The reaction Mo(NtBu)2(NMe2)* + H2 → MoH(NtBu)2* + HNMe2 on amorphous SiO₂ substrate (OH density 4.1/nm²) after the Mo(NtBu)2(NMe2)2 precursor chemisorbs on O-H* and loses one amido ligand as dimethylamine to leave O-Mo(NtBu)2(NMe2)* (1.45 nm² cell) was studied in rev-vdW-DF2//r2SCAN+rVV10 (remark: not checked against measurements; one patch of a glass that a learned potential made; the slab has a lower form), where its E_TS − E_IS, with the adsorbed state as initial state (IS) equals 1.27 eV, its apparent activation energy relative to the separated reactants equals 1.20 eV, its reaction energy from the separated reactants to the adsorbed products equals -0.05 eV, its ΔE_rxn (separated reactants → separated products) equals 0.88 eV and its gaseous product desorption energy equals 0.93 eV.

Within rev-vdW-DF2//r2SCAN+rVV10, the etch step (*Si)2(*SiH)Si(OH) + HBr(g) → (*Si)2SiBr(OH) + *SiH2 (HBr breaking the Si-Si dimer bond) on Si(100)-(2×1) with one OH and one H on each dimer, all OH on the same side of the dimer row (1.18 nm² cell) (remark: r2SCAN+rVV10 missed its lab check on barriers) is found to have a forward activation barrier starting from the adsorbed reactant of 0.95 eV, an E_TS relative to the separated reactants of 0.47 eV and a reverse activation barrier, E_a,rev of 1.40 eV.